Calculated properties

Calculations on CrO₈W₂Y (space group P2/c) with hybrid DFT (HSE06) yield a sizes of the largest moments within atomic spheres (Cr) of 2.59 μB and a sizes of the largest moments within atomic spheres (W) of 0.39 μB. With DFT (r2SCAN), we obtain for Mg₃Sc (space group Fm-3m) a states at the Fermi level of 0.52 per eV per atom. Calculations on LaTmO3 (space group Pnma) with DFT (r2SCAN) yield a shear modulus of 74.0 GPa, a Young's modulus of 192 GPa, a Poisson ratio of 0.30, a density of 8.03 g/cm³, a hydrostatic bulk modulus of 155 GPa and a universal anisotropy index of 0.04. With hybrid DFT (HSE06), we obtain for AmBO₅Si (space group P3₁) a theoretical least direct gap of 3.45 eV. Calculations on Br₄I₂OsRb₂ (space group Fmmm) with r2SCAN+rVV10 yield a hole mass (along c) of 1.2 m_e and a hole mass (along b) of 1.4 m_e. With DFT (r2SCAN), we obtain for LaRh₂Sb₂Ta (space group Pmn2₁) a nearest neighbours (Ta–Rh) of 2.44 Å, a nearest neighbours (Rh–Sb) of 2.63 Å and a nearest neighbours (La–Rh) of 2.93 Å. Calculations on S₂Se₂Te₂W₃ (space group P3m1) with hybrid DFT (HSE06) yield a theoretical least direct gap of 0.29 eV and a theoretical band gap with spin-orbit coupling of 0.00 eV. With DFT (r2SCAN), we obtain for DyGe₂Pt₂ (space group I4/mmm) a colour CIELAB (L*) of 74, a colour CIELAB (a*) of 1, a colour CIELAB (b*) of 8 and a colour CIELAB (C*) of 8. Calculations on Y3RuO7 (space group C2221) with DFT (r2SCAN) yield an elastic constant (C11) of 169 GPa, an elastic constant (C12) of 78.9 GPa, an elastic constant (C13) of 113 GPa, an elastic constant (C22) of 287 GPa, an elastic constant (C23) of 120 GPa and an elastic constant (C33) of 319 GPa. Calculations on C11H11Cl4N3OPd (space group P-1) with r2SCAN+rVV10 yield an electrons per atom (filled shells, N 2p) of 3.2, a band centre from the valence band top (filled shells, N 2p) of -6.74 eV, an electrons per atom (filled shells, H 1s) of 0.6, a band centre from the valence band top (filled shells, H 1s) of -6.86 eV, an electrons per atom (filled shells, Cl 3p) of 5.5 and a band centre from the valence band top (filled shells, Cl 3p) of -2.01 eV. With DFT (r2SCAN), we obtain for CaCu₂Se₄Si (space group I-42m) a nearest neighbours (Si–Se) of 2.28 Å, a nearest neighbours (Cu–Se) of 2.45 Å and a nearest neighbours (Ca–Se) of 2.87 Å. With r2SCAN+rVV10, we obtain for recoil-free γ-ray resonance absorption by tin-119 in tin monosulfide (SnS) (space group P3m1) an isomer shift against CaSnO3 or SnO2 (Sn) of 3.18 mm/s, a quadrupole splitting (Sn) of 1.17 mm/s, a field gradient Vzz (Sn) of -14.2 ×10²¹ V/m² and a field gradient's asymmetry (Sn) of 0.00.